Calculated properties

Crystal	Symmetry	Functional	Remark	Result
U2PS	R-3m	r²SCAN	-	R(450 nm) 29 %; R(550 nm) 30 %; R(633 nm) 37 %; R(650 nm) 38 %
C6H14N4	C2/c	r²SCAN+rVV10	-	first-neighbor distance r(C–H) 1.09 Å; first-neighbor distance r(C–N) 1.30 Å
Pt2Ag6Au	C2/m	r²SCAN	-	Im ε_inter at ħω = 3 eV 8.4; Im ε_inter at ħω = 5 eV 4.4
ordered Ba0.75Sr0.25Au	Im-3m	r²SCAN	-	C_abs/V of a small sphere in water (400–700 nm) 33 μm²/μm³; C_abs/V of a small sphere in water (700–1350 nm) 14 μm²/μm³
NaLiRhO3	C2/m	r²SCAN	-	magnetic moment at the Rh site 0.51 μB
Ca2(O2)F2	C2/m	r²SCAN	-	ΔE(VB1–VB2) 0.07 eV
Ti3VZn4	Pmmm	r²SCAN + SOC	-	V orbital moment for magnetization along the b axis -0.026 μB; orbital magnetic moment of vanadium with spins along c -0.026 μB
Ag7Ga	Fm-3m	r²SCAN	-	shear modulus 29.2 GPa; Young's modulus E 80.2 GPa; Poisson ratio 0.37; ρ 10 g cm⁻³; inverse volume compressibility 103 GPa; universal anisotropy index A^U 1.5
Cu(C4H4N2)(SCN)	P21	r²SCAN+rVV10	-	electric field gradient Vzz at Cu -6.09 ×10²¹ V/m²; η of the EFG at Cu 0.85; magnitude of CQ(Cu) 32.4 MHz; highest Cu NQR frequency 18.0 MHz; electric field gradient Vzz at S 21.3 ×10²¹ V/m²; η of the EFG at S 0.13
KMnSnCl5	C2/c	r²SCAN+U+rVV10	-	theoretical smallest direct band-gap energy Eg,dir 3.42 eV; theoretical band gap including spin-orbit coupling 3.24 eV
Ca2CuAu	Amm2	r²SCAN	-	shear modulus 21.2 GPa; Young's modulus E 55.2 GPa; Poisson ratio 0.30; ρ 5.78 g cm⁻³; inverse volume compressibility 46.4 GPa; universal anisotropy index A^U 0.24
LuScNi4	F-43m	r²SCAN	-	volume 13.8 Å³ per atom
Rb2SrThO4	P2/m	r²SCAN	-	avg. Bader vol. (Rb) 25.4 Å3; avg. Bader vol. (Sr) 17.4 Å3; avg. Bader vol. (Th) 18.9 Å3; avg. Bader vol. (O) 17.3 Å3
BaNiRhCu	R3m	r²SCAN	metallic, and in good metals electrons carry most of the heat	Pugh's ductility index (B/G) 2.78; longitudinal sound velocity 4.01 km/s; transverse elastic wave velocity vt 1.98 km/s; mean sound velocity vm 2.22 km/s; Debye temperature 240 K; glass limit of κ_lat 0.58 W/m·K
Sc3PdGa2AlGe2	Amm2	r²SCAN	-	density of states at the Fermi energy 0.37 per eV per atom
titanium oxide sulfate	C2/c	HSE06	-	theoretical smallest direct band-gap energy Eg,dir 4.31 eV; theoretical band gap including spin-orbit coupling 4.31 eV